Computed values

In2B in Immm by DFT (r2SCAN) → formation energy 0.15 eV/atom